Computed values

When Al2BAs3 [I-4m2] (-1% biaxial strain in the (110) plane) is calculated with HSE06, the computed electronic band gap is 1.40 eV.
We ran PBEsol on Pt2Al3 [P-3m1] and found that its single-crystal elastic constant C33 is 314.9 GPa, its single-crystal elastic constant C44 is 81.14 GPa, its polycrystalline Poisson's ratio ν (Hill average) is 0.292, its polycrystalline P-wave velocity is 5.274 km/s, its aggregate shear-wave velocity V_S is 2.860 km/s and its Debye temperature from elastic wave velocities is 378.0 K.
When ordered AlAs0.5P0.5 [R-3m] is calculated with PET-OMAD-S (machine-learned potential), the compression modulus is 92 GPa.
When GaB2N2P [I-4m2] (+1.2% biaxial strain in the (001) plane) is calculated with PBEsol, the computed direct gap E_g,dir is 0.844 eV.